Computed values

tetragonal Ta5Si3 was studied in B3LYP, where its a equals 6.570 Å and its lattice parameter c equals 12.000 Å. Experiment gives it a = 6.503, c = 11.849 Å (tetragonal, second form).

La3CuGeSe7 (P63) was studied in BLYP, where its a equals 11.003 Å and its lattice parameter c equals 6.427 Å. Experiment gives it a = 10.725 Å (hexagonal).